DFT results

| Formula | Symmetry | Functional | Result |
|---|---|---|---|
| monoclinic Sr<sub>3</sub>Al<sub>2</sub>P<sub>4</sub> | C2/c, #15 | HSE06+SOC | undoped Seebeck coefficient along the best-conducting direction at 900 K 588 μV/K; Seebeck coefficient α without doping (second most conductive axis, T = 900 K) -260 μV/K; intrinsic S at T = 900 K along the principal axis with the smallest σ -341 μV/K |
| monoclinic InSbSe | Cm, #8 | r2SCAN+SOC | undoped Seebeck coefficient along the best-conducting direction at 600 K -274 μV/K; undoped Seebeck coefficient along the best-conducting direction at 900 K -232 μV/K; Seebeck coefficient α without doping (second most conductive axis, T = 600 K) -319 μV/K; Seebeck coefficient α without doping (second most conductive axis, T = 900 K) -528 μV/K; intrinsic S at T = 600 K along the principal axis with the smallest σ -760 μV/K; intrinsic S at T = 900 K along the principal axis with the smallest σ -215 μV/K |